Calculations on a vacuum-separated Hf0.5Zr0.5O2 (210) slab containing 5 cation planes and constructed from the antipolar orthorhombic structure (space group Pbca) (pristine surface, alternating planes of hafnium and zirconium, indexed using lattice parameters 10.0, 5.2 and 5.1 Å) with one-shot HSE06 on r²SCAN+rVV10 orbitals and geometries (remark: not checked against measurements; the k-mesh can miss a band edge) yield an ionisation energy (face with the higher vacuum level) of 6.34 eV, an ionisation energy (face with the lower vacuum level) of 6.14 eV, an electron affinity (face with the higher vacuum level) of 1.51 eV, an electron affinity (face with the lower vacuum level) of 1.31 eV and a calculated band gap (counting any surface states) of 4.8 eV. With DFT-r2SCAN, we obtain for a Zn atom (bonded to 3 O; to 4 O without the defect; 3.72 Å from the defect) at interstitial H (charge -1; as a hydroxyl; nearest metals Zn at 2.3 Å, Zn at 2.4 Å, In at 2.5 Å, In at 2.7 Å and In at 3.3 Å) in a-In–Ga–Zn–O with cation ratio In:Ga:Zn = 2:1:2 (remark: not checked against measurements; a learned potential made the glass; metals trap two of the electrons, and in HSE06 such forms are almost never as stable as charge +1; includes a lasting rearrangement of the glass; without the cell's charged background, about 0.2 eV higher per unit of positive charge; with the core hole its sign may differ) an initial-state Zn 1s binding-energy shift (relative to its element's mean in the defect-free film) of 0.71 eV and an initial-state Zn 1s binding-energy shift (relative to the same atom without the defect) of 1.17 eV. With rev-vdW-DF2, we obtain for the OH* adlayer on Ni–Si-terminated NiSi(010) (cell axes b < a < c) (1.16 nm² surface supercell) (remark: not checked against measurements; the surface itself rearranges; may be far too high, as forms that rebuild the surface were set aside) a mean formation energy per adsorbate (13.9 per nm², against H2O(g) and H2(g)) of -0.85 eV. Calculations on P at the (10-12)[1-210] symmetric tilt boundary in hexagonal close-packed Ru (occupying Ru lattice sites, 2.92 solutes per nm²) with DFT-r2SCAN yield a shortest P-Ru distance of 2.47 Å, a Bader charge of the P solute of -0.31 e and an expansion normal to the boundary, relative to the clean one of -0.10 Å. Calculations on an O atom (neighbours Ga at 1.82 Å (which has 4 O), In at 2.06 Å (4 O), In at 2.24 Å (5 O); 3.21 Å from the defect) at an O vacancy (charge +2; the missing O was bonded to 2 Ga and 1 Zn; nearest metals Zn at 2.1 Å, Ga at 2.7 Å, Ga at 2.9 Å, Ga at 3.3 Å and Ga at 3.3 Å) in a-In–Ga–Zn–O with cation ratio In:Ga:Zn = 1:2:1 with r²SCAN with a full core hole (remark: such values missed their lab check; a learned potential made the glass; includes a lasting rearrangement of the glass) yield a shift of the onset of the O K-edge absorption (relative to the same atom without the defect) of -0.46 eV and a shift of the centroid of the O K-edge absorption (relative to the same atom without the defect) of 0.45 eV. Calculations on an H atom (neighbours Zn at 1.73 Å (which has 3 O), Zn at 1.78 Å (3 O); nearest O at 2.88 and 2.93 Å) at interstitial H (charge -1; as H on metal; nearest metals Zn at 1.7 Å, Zn at 1.8 Å, Zn at 3.5 Å, Ga at 3.6 Å and In at 3.7 Å) in low-density amorphous structure of InGaZnO4 at 5.24 grams per cubic centimetre with DFT-r2SCAN (remark: such values missed their lab check, which had only other elements; a learned potential made the glass; usually not the lowest form at this charge; includes a lasting rearrangement of the glass) yield a quadrupole coupling C_Q of ²H of 0.062 MHz and a field-gradient asymmetry η of 0.08. With DFT-PBEsol, we obtain for diffusion of the interstitial Cu along the Σ13 (510)[001] symmetric tilt grain boundary in rock-salt TiN (remark: not checked against measurements; a path might leave an antisite behind; may depend on the cell's width) a migration barrier (along [1-50]) of 6.49 eV, a migration barrier in the easiest direction minus the bulk's of -0.69 eV and a migration barrier in the easiest direction minus the bulk's, plus the segregation energy of -8.09 eV. Calculations on a C atom (in a molecule with no bond to the surface; bonded to H and 2 C; one of 2 alike) of intact adsorbed pyrrole on amorphous Al2O3 surface at a coverage of 7.2 OH per nm² (surface coverage 0.90 nm⁻²) with r²SCAN on r²SCAN+rVV10 geometries (remark: one small patch, and a learned potential made the glass; the surface is metastable, as it has a lower form; a bond of the surface opens) yield a Bader charge of C (ground state) of -0.09 e, a Bader charge of C (with the core hole, counting its charge) of -1.22 e and an adsorbate's gain of Bader electrons with the core hole (which overstates the charge transfer) of 0.09.